DFT results

| formula | space group | system | functional | remark | result |
|---|---|---|---|---|---|
| VTiZrN3 | P3m1 | +0.8% biaxial strain in the (0001) plane | PET-OMat-S (machine-learned potential) | - | strain energy 1.185 meV per atom; direction-averaged in-plane stress σip (positive for tension) 2.481 GPa |
| Mo2As3 | C2/m | - | r2SCAN | - | density of states N(E) averaged over approximately EF ± 0.2 eV 0.378 states/eV per atom |
| CoTi | Pm-3m | -1% biaxial strain in the (110) plane | MACE-MPA-0 (machine-learned potential) | - | mean atomic volume 13.2 A^3/atom |
| Al2CuTi2 | I4mm | +2% biaxial strain in the (001) plane, other dimensions held | r2SCAN | - | mean nearest-neighbor separation 2.702 Å; smallest first-neighbour distance of aluminum 2.548 Å; largest Al–ligand distance in the first coordination shell 2.904 Å |
| Sc3SbTe2 | C2/c | - | vdW-DF2 | doubtful: it includes the strain energy of another functional's geometry | total-energy difference E − E(ordered Immm) -0.749 meV per atom |
| CuFe2Ba3O8 | Pmmm | - | HSE06 | - | maximum local spin moment 3.849 μB |
| BiIn3Au2Cu10 | Pmmm | - | MACE-MPA-0 (machine-learned potential) | without LO-TO splitting | highest Γ-point phonon frequency 189 cm^-1 |
| GaMnO3 | P6_3/mmc | - | SCAN+rVV10 | - | density of states N(E) averaged over approximately EF ± 0.2 eV 0.236 states/eV per atom; spin polarization around the Fermi energy 100 %; maximum local spin moment 3.902 μB |
| UCs2Se4 | I4/mmm | - | PBEsol | - | E_f -1.14 eV atom⁻¹ |
| SnZrPb2O6 | P4/mmm | - | r2SCAN | - | median optical transition energy E_med 6.475 eV |
| Hg3CdBe3S7 | R3m | -0.5% uniaxial strain along [0001] | r2SCAN | - | CBM effective mass 0.16 mₑ |
| K2BaIrO4 | I-4m2 | +1% biaxial strain in the (001) plane | r2SCAN | - | total magnetic moment per atom 0.00 μ_B/atom |